Relaxed structures from a DFT study of an O vacancy holding one H in amorphous Ga-Sn oxide (Ga:Sn = 1:1)

They can include metastable forms and reference structures, such as a clean host or a free molecule. Learned potentials proposed many of the starting structures, and made any amorphous part.

A periodic cell (Ga28HO97Sn28, charge -1), relaxed in r2SCAN:
154
Lattice="12.4645 0 0 0 12.4645 0 0 0 12.4645" pbc="T T T"
O 5.851 2.76 0.022
O 3.39 1.545 0.3
Sn 0.35 7.949 0.347
Sn 5.624 4.766 0.617
O 1.179 3.597 0.703
O 10.514 4.264 0.753
O 1.64 6.54 0.765
Ga 5.144 1.362 0.95
O 1.176 9.693 0.931
Sn 10.213 0.227 1.011
O 3.666 4.427 0.976
O 5.187 6.685 1.041
O 6.295 9.493 1.007
O 11.599 11.386 1.062
Ga 9.02 5.223 1.435
Sn 11.86 2.946 1.52
Ga 8.102 9.914 1.458
O 9.186 8.379 1.561
O 8.69 11.704 1.845
O 3.062 11.785 1.751
O 5.801 12.37 1.843
Sn 2.662 2.811 1.86
O 7.216 4.601 1.884
O 3.909 8.781 1.888
Ga 2.616 10.065 1.943
O 11.887 8.283 2.221
O 10.472 1.705 2.401
O 0.957 1.807 2.455
Sn 12.212 10.318 2.537
O 4.344 1.973 2.601
Ga 5.507 9.668 2.685
O 7.666 1.817 2.912
Sn 4.153 6.97 2.867
O 12.101 4.444 2.991
O 9.767 5.97 2.989
Sn 4.124 0.026 3.228
Sn 10.164 7.986 3.315
O 7.213 10.288 3.28
Sn 7.391 12.325 3.275
Ga 7.068 3.515 3.435
O 2.258 6.807 3.395
O 1.524 10.129 3.498
O 4.905 5.339 3.643
O 5.688 8.068 3.62
O 2.581 3.746 3.704
O 10.566 10.002 3.741
Ga 9.418 1.97 3.906
O 4.451 10.62 3.929
O 12.124 12.047 3.865
O 8.803 3.769 4.016
Sn 1.261 5.222 3.98
Ga 0.858 0.937 4.057
O 9 0.22 4.542
O 5.771 0.283 4.582
O 2.633 0.387 4.561
Sn 10.542 4.739 4.577
O 8.57 8.04 4.566
O 5.818 3.185 4.707
O 10.905 2.696 4.863
O 11.002 7.234 5.048
Ga 6.816 8.485 4.986
Sn 4.15 4.307 5.182
Ga 1.537 10.024 5.304
Sn 10.638 11.438 5.268
O 12.393 4.957 5.444
O 1.27 8.231 5.602
O 0.838 1.763 5.742
O 2.419 5.335 5.85
Ga 4.86 11.052 5.765
Ga 5.565 1.659 5.916
O 6.405 10.056 5.973
O 12.252 10.214 6.045
Ga 8.941 6.996 6.123
O 4.391 7.504 6.116
O 3.822 2.51 6.178
O 3.108 10.418 6.226
Ga 2.556 1.172 6.31
O 7.078 7.199 6.296
O 9.498 5.216 6.356
Sn 11.311 1.542 6.52
O 9.442 10.477 6.539
Sn 11.864 8.223 6.704
Sn 2.571 7.31 6.776
O 4.787 0.153 6.909
O 5.101 4.949 6.952
O 6.771 2.373 7.082
Ga 0.691 4.977 7.144
Ga 7.764 10.611 7.164
O 9.651 2.493 7.273
Ga 5.636 6.825 7.377
O 9.946 7.834 7.402
O 0.593 6.775 7.537
O 2.132 12.408 7.633
H 11.386 11.763 7.754
O 7.357 12.282 7.804
Ga 6.49 4.073 7.904
O 11.703 4.207 8.02
Ga 9.781 4.248 8.082
Ga 2.956 10.59 8.111
Ga 8.178 1.612 8.215
O 1.828 3.872 8.306
O 2.442 8.781 8.289
O 12.319 1.596 8.368
O 7.598 9.224 8.425
O 3.011 6.283 8.468
O 6.926 5.885 8.598
O 4.757 10.617 8.636
O 11.611 9.125 8.656
O 8.021 3.506 8.923
O 5.007 7.822 8.856
Ga 9.569 8.918 8.865
Ga 10.553 11.954 9.016
Sn 5.587 12.458 8.952
Sn 3.579 4.578 9.212
Sn 1.002 0.181 9.258
O 5.264 3.557 9.289
O 9.57 0.978 9.399
Sn 0.266 3.268 9.547
O 9.624 5.436 9.618
O 9.441 10.65 9.584
Sn 6.007 9.3 9.729
O 1.857 10.862 9.676
O 3.941 0.704 9.832
O 6.835 1.318 9.799
Sn 3.173 7.794 9.94
Sn 0.201 9.738 10.211
O 11.974 11.717 10.259
O 10.921 3.272 10.397
Sn 7.863 6.349 10.365
O 9.259 7.884 10.36
O 6.58 11.128 10.429
O 1.304 1.675 10.507
Sn 6.893 3.081 10.698
O 2.96 3.601 10.838
O 0.395 4.905 10.829
O 3.484 6.028 10.905
O 1.377 8.217 10.867
Ga 3.111 1.772 10.996
Ga 8.357 11.242 10.974
Ga 9.85 1.873 11.069
O 6.702 7.879 11.092
O 4.341 8.98 11.15
O 6.45 5.019 11.274
Sn 10.701 5.111 11.34
O 8.573 3.028 11.672
O 9.09 0.243 11.814
O 11.526 9.255 11.769
Sn 2.082 5.058 12.054
Ga 9.852 8.359 12.098
O 8.827 5.974 12.202
O 11.202 6.844 12.241
O 8.722 9.917 12.16
O 11.253 1.651 12.449
Ga 5.441 8.22 12.463

A periodic cell (Ga28HO97Sn28, charge -1), relaxed in HSE06:
154
Lattice="12.4645 0 0 0 12.4645 0 0 0 12.4645" pbc="T T T"
O 11.246 1.654 0
O 5.836 2.762 0.019
O 3.366 1.547 0.296
Sn 0.344 7.96 0.336
Sn 5.618 4.758 0.623
O 1.171 3.607 0.727
O 1.617 6.547 0.735
O 10.522 4.268 0.759
Ga 5.119 1.361 0.935
O 1.171 9.683 0.949
Sn 10.222 0.222 1.013
O 3.663 4.415 0.965
O 5.171 6.675 1.042
O 6.293 9.468 1.022
O 11.593 11.38 1.086
Ga 9.024 5.221 1.445
Sn 11.857 2.943 1.525
Ga 8.1 9.912 1.462
O 9.192 8.385 1.568
O 8.686 11.714 1.829
O 3.086 11.77 1.76
O 5.8 12.391 1.839
Sn 2.656 2.811 1.86
O 7.208 4.6 1.883
O 3.902 8.778 1.926
Ga 2.611 10.062 1.953
O 11.872 8.289 2.21
O 10.484 1.697 2.401
O 0.955 1.81 2.451
Sn 12.208 10.305 2.544
O 4.325 1.964 2.585
Ga 5.507 9.662 2.698
O 7.675 1.816 2.918
Sn 4.151 6.971 2.874
O 12.104 4.419 3.015
O 9.786 5.97 2.997
Sn 4.135 0.03 3.227
Sn 10.163 7.988 3.317
O 7.21 10.308 3.26
Sn 7.391 12.331 3.258
Ga 7.077 3.511 3.434
O 2.259 6.766 3.375
O 1.513 10.132 3.503
O 4.892 5.345 3.644
O 5.68 8.067 3.639
O 2.586 3.742 3.698
O 10.571 9.997 3.745
Ga 9.42 1.963 3.894
O 4.465 10.636 3.937
O 12.121 12.034 3.868
Ga 0.855 0.921 4.04
O 8.816 3.769 3.989
Sn 1.27 5.2 3.993
O 9.007 0.21 4.517
O 2.636 0.399 4.544
O 5.777 0.295 4.568
Sn 10.546 4.723 4.573
O 8.563 8.03 4.555
O 5.816 3.182 4.691
O 10.882 2.697 4.88
Ga 6.811 8.467 5.005
O 11.001 7.276 5.059
Sn 4.164 4.31 5.181
Ga 1.542 10.024 5.307
Sn 10.635 11.436 5.259
O 12.391 4.974 5.444
O 1.291 8.239 5.621
O 0.813 1.745 5.72
O 2.431 5.333 5.841
Ga 4.871 11.057 5.767
Ga 5.566 1.659 5.914
O 6.416 10.058 5.969
O 12.253 10.21 6.042
Ga 8.968 7.009 6.113
O 4.399 7.51 6.133
O 3.822 2.51 6.161
O 3.106 10.443 6.229
Ga 2.534 1.195 6.285
O 9.516 5.225 6.339
O 7.104 7.211 6.324
Sn 11.287 1.528 6.511
O 9.443 10.51 6.542
Sn 11.875 8.236 6.704
Sn 2.585 7.304 6.779
O 4.827 0.143 6.912
O 5.149 4.959 6.902
O 6.764 2.377 7.083
Ga 0.668 4.995 7.155
Ga 7.765 10.618 7.167
O 9.652 2.497 7.29
Ga 5.646 6.821 7.384
O 9.96 7.851 7.397
O 0.606 6.79 7.53
O 2.158 12.454 7.633
H 11.405 11.774 7.764
O 7.364 12.28 7.83
Ga 6.47 4.073 7.91
O 11.691 4.237 8.046
Ga 9.774 4.252 8.08
Ga 2.971 10.591 8.109
Ga 8.167 1.621 8.223
O 12.306 1.616 8.339
O 1.803 3.902 8.325
O 2.475 8.774 8.287
O 7.602 9.24 8.435
O 3.057 6.279 8.454
O 6.922 5.882 8.62
O 11.624 9.124 8.652
O 4.762 10.621 8.655
O 8.001 3.509 8.926
O 5.02 7.827 8.863
Ga 9.569 8.909 8.87
Ga 10.544 11.952 9.022
Sn 5.595 12.453 8.958
Sn 0.972 0.184 9.208
O 5.232 3.593 9.291
Sn 3.54 4.582 9.25
O 9.566 0.978 9.399
Sn 0.247 3.269 9.546
O 9.614 5.417 9.636
O 9.453 10.637 9.592
O 1.832 10.874 9.623
Sn 6.014 9.297 9.731
O 6.817 1.336 9.789
O 3.979 0.7 9.866
Sn 3.183 7.794 9.933
Sn 0.207 9.743 10.196
O 11.982 11.716 10.243
O 10.923 3.268 10.42
Sn 7.864 6.339 10.372
O 9.257 7.872 10.36
O 6.592 11.117 10.429
O 1.299 1.666 10.454
Sn 6.883 3.083 10.699
O 0.382 4.888 10.842
O 2.927 3.588 10.852
O 3.432 6.019 10.891
O 1.396 8.25 10.859
Ga 3.09 1.755 10.99
Ga 8.365 11.228 10.978
Ga 9.843 1.866 11.072
O 6.71 7.872 11.086
O 4.355 8.952 11.15
O 6.453 5.011 11.291
Sn 10.699 5.109 11.348
O 8.552 2.997 11.671
O 9.125 0.218 11.808
O 11.538 9.252 11.752
Sn 2.059 5.049 12.063
Ga 9.859 8.362 12.093
O 8.832 5.953 12.203
O 11.201 6.851 12.223
O 8.717 9.902 12.163
Ga 5.46 8.204 12.461

A periodic cell (Ga28O98Sn28), relaxed in r2SCAN:
154
Lattice="12.4645 0 0 0 12.4645 0 0 0 12.4645" pbc="T T T"
Ga 5.469 8.244 0.028
O 5.87 2.789 0.068
Sn 0.38 8.024 0.301
O 3.441 1.568 0.378
O 10.584 4.308 0.725
Sn 5.64 4.797 0.664
O 1.206 3.607 0.756
O 1.626 6.591 0.789
Sn 10.204 0.275 1.014
Ga 5.195 1.398 1.033
O 3.681 4.443 1.019
O 6.323 9.554 1.007
O 1.189 9.744 0.957
O 5.215 6.72 1.08
O 11.649 11.499 1.144
Ga 9.03 5.189 1.366
Ga 8.132 9.968 1.353
Sn 11.878 2.968 1.544
O 9.215 8.446 1.464
O 8.678 11.727 1.84
O 3.087 11.822 1.787
Sn 2.672 2.819 1.932
O 7.26 4.578 1.897
O 3.929 8.829 1.902
O 5.833 12.396 1.918
Ga 2.625 10.108 1.974
O 11.891 8.31 2.164
O 10.483 1.74 2.416
O 0.944 1.846 2.566
Sn 12.211 10.33 2.552
O 4.367 2.007 2.675
Ga 5.522 9.728 2.684
O 9.729 5.971 2.901
Sn 4.185 7.03 2.917
O 7.753 1.798 3.028
O 12.101 4.503 3.005
Sn 10.165 7.953 3.218
Sn 4.122 0.062 3.283
Sn 7.432 12.316 3.348
O 2.283 6.849 3.416
O 7.242 10.282 3.35
Ga 7.178 3.522 3.478
O 1.502 10.187 3.529
O 5.717 8.131 3.627
O 2.6 3.798 3.737
O 4.927 5.382 3.658
O 10.559 9.96 3.707
Ga 9.522 1.934 3.997
O 8.927 3.754 4.049
Sn 1.282 5.272 3.999
O 4.453 10.652 3.951
O 12.054 12.096 4.084
Ga 0.792 1.005 4.199
Sn 10.595 4.838 4.547
O 8.624 8.007 4.529
O 9.102 0.166 4.598
O 5.804 0.307 4.625
O 2.61 0.422 4.602
O 5.891 3.239 4.724
O 11.02 2.635 4.92
O 11.083 7.087 4.899
Ga 6.915 8.641 4.911
Sn 4.194 4.341 5.194
Ga 1.496 9.985 5.33
Sn 10.591 11.287 5.307
O 12.446 4.873 5.463
O 1.265 8.176 5.605
Ga 4.818 11.051 5.792
Ga 5.597 1.702 5.914
O 0.901 1.793 5.908
O 2.44 5.339 5.899
O 6.381 10.107 6
O 12.183 10.083 6.023
Ga 8.841 6.974 6.11
O 4.352 7.546 6.125
O 3.863 2.549 6.171
O 7.039 7.315 6.247
O 3.076 10.385 6.241
O 9.5 5.242 6.341
Ga 2.678 1.125 6.37
O 9.344 10.346 6.52
Sn 11.848 8.09 6.641
Sn 11.501 2.088 6.793
Sn 2.562 7.31 6.82
O 10.949 0.101 6.91
O 4.696 0.2 6.896
O 5.133 5.017 6.952
O 6.751 2.425 7.124
Ga 0.801 4.918 7.14
Ga 7.711 10.645 7.214
O 9.6 2.612 7.28
O 9.931 7.787 7.323
Ga 5.634 6.903 7.352
O 0.574 6.698 7.55
O 2.133 12.346 7.657
O 7.303 12.342 7.789
O 11.755 3.999 7.878
Ga 6.475 4.136 7.938
Ga 9.736 4.329 8.081
Ga 2.957 10.575 8.135
Ga 8.147 1.685 8.229
O 2.383 8.79 8.33
O 1.864 3.864 8.384
O 7.575 9.227 8.437
O 2.998 6.302 8.521
O 12.416 1.608 8.559
O 6.965 5.963 8.575
O 11.603 9.03 8.566
O 4.757 10.649 8.647
Ga 10.516 12.104 8.667
Ga 9.577 8.949 8.754
O 5 7.863 8.867
Sn 5.561 0.034 8.973
O 7.995 3.576 8.976
O 5.266 3.61 9.329
Sn 3.591 4.62 9.294
O 9.457 10.761 9.338
Sn 1.177 0.196 9.353
O 9.556 1.043 9.36
O 9.698 5.506 9.565
Sn 0.359 3.264 9.685
O 11.97 11.634 9.715
O 3.865 0.753 9.816
O 6.801 1.365 9.821
Sn 6.018 9.33 9.758
O 1.94 10.844 9.804
Sn 3.197 7.813 9.976
Sn 0.235 9.691 10.053
Sn 7.889 6.4 10.346
O 9.271 7.954 10.294
O 10.95 3.332 10.379
O 6.625 11.175 10.392
O 1.319 1.633 10.696
Sn 6.911 3.12 10.745
Ga 8.448 11.314 10.825
O 2.92 3.616 10.885
O 0.431 4.943 10.868
O 1.385 8.202 10.85
O 3.517 6.045 10.957
Ga 3.146 1.798 11.091
Ga 9.89 1.91 11.05
O 6.728 7.911 11.116
O 4.365 9.004 11.179
O 6.467 5.056 11.312
Sn 10.743 5.175 11.321
O 8.6 3.026 11.701
O 11.588 9.379 11.682
O 9.167 0.261 11.765
Ga 9.915 8.468 12.002
Sn 2.117 5.092 12.134
O 8.874 5.948 12.131
O 8.771 10.004 12.052
O 11.222 6.949 12.155
O 11.271 1.687 12.455

A periodic cell (Ga28HO97Sn28, charge +1), relaxed in r2SCAN:
154
Lattice="12.4645 0 0 0 12.4645 0 0 0 12.4645" pbc="T T T"
O 11.316 1.576 0.061
O 5.925 2.875 0.088
Sn 0.386 8.021 0.24
O 3.501 1.607 0.435
Sn 5.691 4.886 0.646
O 10.568 4.285 0.737
O 1.175 3.661 0.769
O 1.671 6.652 0.81
O 3.708 4.426 0.944
O 5.385 6.765 0.939
O 6.243 9.534 0.904
O 1.164 9.753 0.93
Sn 10.186 0.201 1.032
Ga 5.234 1.544 1.117
O 11.108 10.993 1.142
Ga 9.029 5.199 1.349
Ga 8.071 9.982 1.28
O 9.193 8.492 1.466
Sn 11.84 2.933 1.554
O 2.998 11.754 1.74
O 8.491 11.797 1.7
Sn 2.637 2.86 1.924
O 7.301 4.568 1.948
O 5.739 12.449 1.889
Ga 2.617 10.027 1.978
O 11.843 8.271 2.13
O 3.819 8.679 2.134
O 10.416 1.712 2.421
Sn 12.254 10.249 2.516
O 0.904 1.904 2.6
Ga 5.489 9.589 2.603
O 4.283 2.018 2.757
O 9.593 6.015 2.928
O 11.927 4.471 3.023
O 7.723 1.796 3.09
Sn 4.006 0.03 3.228
Sn 10.123 8.007 3.224
O 7.229 10.224 3.217
Sn 7.296 12.287 3.252
Ga 7.261 3.525 3.527
O 1.541 9.993 3.541
Sn 3.924 7.263 3.625
O 12.11 12.038 3.579
O 2.506 3.827 3.714
O 4.704 5.486 3.7
O 5.747 8.129 3.712
O 1.947 6.91 3.753
O 4.542 10.663 3.883
Ga 9.494 1.781 4.026
Sn 1.072 5.175 4.045
O 10.866 9.827 4.05
Ga 0.626 1.03 4.222
O 9.067 3.616 4.229
O 8.919 12.446 4.483
O 2.506 0.285 4.606
O 5.734 0.319 4.612
Sn 10.423 5.072 4.588
O 8.759 8.103 4.647
O 5.873 3.302 4.682
O 11.236 6.986 4.812
Ga 7.1 8.763 4.787
Sn 10.695 11.593 5.049
O 11.039 1.307 5.066
Sn 4.085 4.282 5.133
Ga 1.663 10.252 5.312
O 12.206 4.514 5.467
Ga 5 11.157 5.716
O 3.919 7.521 5.769
Ga 5.585 1.743 5.883
O 0.904 1.804 5.935
O 2.233 5.23 5.923
O 0.908 8.612 5.929
O 6.637 10.272 5.896
O 0.164 11.2 6.009
O 3.824 2.517 6.112
O 6.805 7.402 6.124
O 3.298 10.344 6.176
Ga 2.619 1.085 6.344
O 9.452 5.318 6.47
Sn 11.597 7.888 6.64
Sn 2.195 7.256 6.744
O 5.123 5.097 6.843
Ga 8.348 6.778 6.84
O 9.772 11.052 6.791
H 0.413 11.625 6.847
O 4.758 0.247 6.923
Ga 5.278 6.986 7.014
Sn 11.491 1.743 7.089
O 6.729 2.496 7.079
O 9.554 2.56 7.123
Ga 0.65 4.659 7.107
Ga 7.932 10.806 7.145
O 9.702 7.942 7.282
O 0.378 6.504 7.416
O 2.155 12.218 7.614
O 7.343 12.421 7.771
Ga 6.483 4.2 7.865
O 11.686 3.767 7.953
Ga 3.033 10.514 8.049
Ga 9.78 4.205 8.075
Ga 8.148 1.702 8.17
O 2.342 8.759 8.235
O 7.344 6.042 8.346
O 3.08 6.351 8.336
O 7.713 9.341 8.309
O 1.825 3.943 8.412
O 11.613 8.988 8.414
Ga 10.565 12.093 8.503
O 0.468 1.656 8.628
O 5.033 7.893 8.606
O 4.815 10.64 8.566
Ga 9.63 9.015 8.846
Sn 5.555 0.042 8.938
O 7.997 3.578 8.931
Sn 3.534 4.645 9.236
O 9.577 1.061 9.319
O 5.274 3.763 9.259
O 9.599 10.784 9.432
O 12.152 11.56 9.44
Sn 1.441 0.13 9.473
O 9.801 5.4 9.585
Sn 6.095 9.323 9.572
O 3.768 0.737 9.791
O 6.718 1.403 9.812
O 2.097 10.723 9.809
Sn 0.561 3.186 9.905
Sn 3.233 7.812 9.855
Sn 0.313 9.643 9.911
Sn 8.028 6.344 10.312
O 9.395 7.901 10.277
O 6.662 11.167 10.29
O 11.124 3.241 10.52
Sn 6.962 3.132 10.729
O 2.783 3.57 10.805
O 3.49 6.021 10.833
O 1.421 8.143 10.76
Ga 8.466 11.325 10.806
O 0.476 4.997 10.901
O 6.811 7.884 10.867
O 1.341 1.443 10.983
Ga 9.944 1.858 11.04
O 4.469 8.934 11.006
Ga 3.163 1.776 11.165
O 6.559 5.067 11.226
Sn 10.826 5.138 11.348
O 11.64 9.33 11.528
O 8.664 3.015 11.649
O 9.207 0.245 11.742
Ga 9.953 8.499 12.008
O 8.695 9.937 11.977
O 8.914 5.956 12.132
Sn 2.158 5.142 12.165
O 11.229 6.936 12.19
Ga 5.619 8.158 12.299

A periodic cell (Ga28HO97Sn28, charge +1), relaxed in HSE06:
154
Lattice="12.4645 0 0 0 12.4645 0 0 0 12.4645" pbc="T T T"
O 11.305 1.599 0.075
O 5.925 2.88 0.086
Sn 0.379 8.026 0.237
O 3.492 1.612 0.425
Sn 5.698 4.878 0.636
O 10.577 4.293 0.741
O 1.179 3.669 0.791
O 1.652 6.654 0.785
O 3.714 4.422 0.933
O 5.399 6.75 0.905
O 6.24 9.514 0.913
O 1.163 9.736 0.949
Sn 10.19 0.214 1.033
Ga 5.222 1.547 1.1
O 11.162 11.048 1.137
Ga 8.065 9.986 1.279
Ga 9.036 5.206 1.353
O 9.202 8.507 1.465
Sn 11.841 2.939 1.563
O 3.033 11.728 1.742
O 8.506 11.798 1.699
O 5.754 0.007 1.884
Sn 2.641 2.863 1.923
O 7.304 4.569 1.944
Ga 2.612 10.015 1.995
O 11.828 8.287 2.126
O 3.811 8.669 2.179
O 10.43 1.711 2.427
Sn 12.247 10.256 2.518
O 0.911 1.913 2.594
Ga 5.488 9.58 2.612
O 4.274 2.008 2.735
O 9.613 6.026 2.925
O 11.941 4.461 3.038
O 7.737 1.8 3.107
Sn 4.025 0.031 3.218
Sn 10.12 8.022 3.223
O 7.216 10.241 3.201
Sn 7.304 12.293 3.239
Ga 7.272 3.528 3.53
O 1.523 10.004 3.547
O 12.116 12.04 3.599
O 2.52 3.827 3.712
O 4.69 5.498 3.722
Sn 3.918 7.266 3.66
O 5.735 8.138 3.741
O 1.953 6.881 3.756
O 4.55 10.676 3.884
Ga 9.498 1.781 4.027
O 10.854 9.852 4.028
Sn 1.088 5.156 4.052
Ga 0.659 1.013 4.201
O 9.084 3.629 4.225
O 8.922 12.435 4.457
O 2.529 0.317 4.581
O 5.74 0.326 4.598
Sn 10.428 5.091 4.587
O 8.752 8.125 4.62
O 5.871 3.3 4.67
O 11.207 7.006 4.833
Ga 7.098 8.767 4.8
Sn 10.689 11.602 5.047
O 11.003 1.29 5.094
Sn 4.097 4.281 5.14
Ga 1.645 10.212 5.323
O 12.21 4.558 5.465
Ga 5.001 11.164 5.709
O 3.908 7.518 5.783
Ga 5.583 1.74 5.878
O 0.885 1.781 5.912
O 2.239 5.22 5.933
O 0.91 8.575 5.942
O 6.638 10.281 5.896
O 0.154 11.165 6.019
O 3.824 2.518 6.107
O 6.823 7.412 6.144
O 3.286 10.353 6.167
Ga 2.606 1.095 6.325
O 9.458 5.32 6.47
Sn 11.604 7.867 6.661
O 5.153 5.106 6.813
Sn 2.201 7.235 6.766
O 9.762 11.069 6.779
H 0.422 11.645 6.815
O 4.777 0.237 6.919
Ga 8.354 6.772 6.866
Ga 5.285 6.988 7.013
Sn 11.474 1.728 7.095
O 6.714 2.497 7.081
O 9.541 2.557 7.147
Ga 0.639 4.655 7.114
Ga 7.931 10.819 7.146
O 9.713 7.94 7.285
O 0.385 6.497 7.433
O 2.163 12.231 7.598
O 7.337 12.422 7.79
O 11.674 3.748 7.926
Ga 6.461 4.192 7.874
Ga 3.036 10.514 8.038
Ga 9.776 4.199 8.073
Ga 8.135 1.705 8.175
O 2.372 8.745 8.227
O 3.112 6.344 8.338
O 7.716 9.354 8.309
O 1.799 3.975 8.443
O 7.362 6.038 8.362
O 11.622 8.978 8.423
Ga 10.563 12.103 8.505
O 0.5 1.677 8.607
O 5.041 7.897 8.601
O 4.811 10.642 8.576
Ga 9.628 9.014 8.846
Sn 5.55 0.036 8.938
O 7.97 3.575 8.937
O 9.551 1.053 9.331
O 5.243 3.794 9.259
Sn 3.505 4.648 9.265
Sn 1.43 0.131 9.443
O 9.604 10.781 9.425
O 12.147 11.568 9.454
O 9.796 5.379 9.6
Sn 6.098 9.321 9.56
O 3.764 0.722 9.79
O 6.673 1.416 9.814
O 2.076 10.728 9.769
Sn 0.557 3.172 9.915
Sn 3.231 7.816 9.852
Sn 0.302 9.655 9.917
Sn 8.036 6.339 10.316
O 9.393 7.896 10.274
O 6.668 11.157 10.279
O 11.125 3.236 10.514
Sn 6.965 3.126 10.731
O 2.765 3.558 10.815
O 3.444 6.022 10.831
O 6.817 7.881 10.848
O 1.426 8.172 10.752
Ga 8.473 11.322 10.802
O 0.468 4.967 10.924
O 1.333 1.428 10.959
Ga 9.939 1.855 11.037
O 4.48 8.914 10.991
Ga 3.149 1.759 11.156
O 6.574 5.054 11.226
Sn 10.829 5.132 11.352
O 11.643 9.327 11.53
O 8.655 2.994 11.649
O 9.226 0.234 11.744
Ga 9.952 8.5 12.004
O 8.695 9.936 11.977
O 8.921 5.945 12.128
Sn 2.147 5.134 12.176
O 11.234 6.938 12.17
Ga 5.636 8.153 12.284

A periodic cell (Ga28HO97Sn28, charge +1), relaxed in r2SCAN:
154
Lattice="12.4645 0 0 0 12.4645 0 0 0 12.4645" pbc="T T T"
Ga 5.454 8.238 0.018
O 5.885 2.791 0.096
O 3.432 1.556 0.339
Sn 0.389 7.917 0.252
O 1.205 3.585 0.683
O 10.557 4.303 0.737
Sn 5.641 4.796 0.694
O 1.636 6.521 0.777
Sn 10.22 0.274 1.018
Ga 5.181 1.383 1.006
O 3.676 4.446 0.984
O 6.28 9.532 1.029
O 1.19 9.624 1.014
O 5.18 6.727 1.086
O 11.741 11.592 1.269
Ga 9.036 5.209 1.421
Sn 11.884 2.974 1.499
Ga 8.087 9.933 1.479
O 9.218 8.442 1.601
O 3.074 11.856 1.831
Sn 2.691 2.84 1.87
O 7.259 4.596 1.937
O 8.714 11.724 1.853
O 5.825 12.402 1.924
O 3.869 8.867 1.976
Ga 2.59 10.163 2.029
O 11.841 8.16 2.171
O 10.498 1.751 2.395
Sn 12.154 10.114 2.394
O 0.965 1.897 2.514
O 4.376 2.031 2.638
Ga 5.483 9.748 2.702
Sn 4.15 7.042 2.913
O 7.774 1.808 3.018
O 12.104 4.493 2.982
O 9.709 5.959 2.999
Sn 4.13 0.114 3.315
Sn 10.136 7.945 3.332
O 7.226 10.309 3.31
Sn 7.439 12.335 3.327
O 2.243 6.881 3.403
Ga 7.176 3.517 3.495
O 4.869 5.381 3.644
O 5.693 8.14 3.634
O 1.362 10.358 3.567
O 2.556 3.748 3.736
O 10.705 10.047 3.844
H 0.566 11.759 3.942
Ga 9.542 1.948 3.968
Sn 1.277 5.277 3.962
O 4.449 10.692 3.989
O 8.909 3.729 4.127
O 12.32 12.4 4.188
Ga 0.934 1.499 4.28
O 9.155 0.169 4.577
O 5.836 0.327 4.638
O 2.636 0.564 4.622
Sn 10.6 4.78 4.583
O 8.607 8.12 4.626
O 5.874 3.253 4.721
O 11.093 2.638 4.871
O 11.068 7.159 4.975
Ga 6.833 8.563 4.973
Sn 4.176 4.347 5.204
O 12.438 4.933 5.433
Ga 1.529 10.026 5.378
Sn 10.769 11.509 5.375
O 1.241 8.238 5.601
Ga 4.862 11.078 5.82
Ga 5.603 1.726 5.92
O 2.433 5.353 5.859
O 0.988 2 6.039
O 6.477 10.139 5.983
Ga 8.836 6.965 6.146
O 4.342 7.555 6.127
O 3.894 2.586 6.227
O 7.009 7.215 6.246
O 12.248 10.225 6.165
O 3.113 10.398 6.26
Ga 2.728 1.149 6.441
O 9.547 5.27 6.385
Sn 11.391 1.716 6.695
Sn 11.846 8.133 6.673
Sn 2.536 7.304 6.799
O 4.675 0.221 6.895
O 5.102 4.998 6.99
O 9.582 11.01 7.022
O 6.768 2.434 7.117
Ga 0.755 4.889 7.118
O 9.612 2.566 7.245
O 9.835 8.054 7.216
Ga 7.731 10.664 7.276
Ga 5.596 6.862 7.371
O 0.583 6.702 7.503
O 2.1 12.331 7.652
O 7.241 12.335 7.818
O 11.737 4.077 7.943
Ga 6.49 4.13 7.957
Ga 9.803 4.271 8.103
Ga 8.133 1.681 8.223
Ga 2.937 10.585 8.163
O 1.854 3.857 8.347
O 2.357 8.8 8.338
O 7.57 9.219 8.426
O 12.327 1.588 8.511
O 3.001 6.294 8.492
O 6.948 5.944 8.599
O 4.748 10.648 8.644
O 11.573 8.861 8.652
Ga 10.255 11.838 8.656
O 4.985 7.861 8.853
Ga 9.551 8.847 8.876
Sn 5.54 0.033 9.014
O 8.015 3.538 8.983
Sn 3.587 4.583 9.232
Sn 1.053 0.176 9.297
O 9.541 0.931 9.28
O 5.279 3.595 9.338
O 11.89 11.511 9.445
Sn 0.299 3.267 9.604
O 9.658 5.485 9.582
O 9.44 10.557 9.645
O 3.851 0.742 9.799
Sn 5.99 9.315 9.756
O 1.871 10.865 9.838
O 6.803 1.339 9.851
Sn 3.188 7.782 9.956
Sn 0.214 9.654 10.059
O 10.898 3.283 10.349
Sn 7.847 6.348 10.39
O 9.235 7.874 10.381
O 6.581 11.138 10.448
O 1.26 1.613 10.632
Sn 6.901 3.095 10.76
O 2.907 3.586 10.832
O 0.377 4.916 10.848
O 1.372 8.166 10.847
O 3.508 6.015 10.919
Ga 9.88 1.842 11.006
Ga 8.362 11.225 10.989
Ga 3.079 1.766 11.055
O 6.697 7.895 11.107
O 4.334 8.983 11.171
O 6.461 5.035 11.335
Sn 10.7 5.127 11.318
O 8.603 2.959 11.687
O 11.593 9.357 11.739
O 9.196 0.202 11.759
Sn 2.103 5.052 12.061
Ga 9.895 8.419 12.071
O 8.845 5.946 12.189
O 11.194 6.91 12.159
O 8.733 9.92 12.192
O 11.27 1.663 12.429
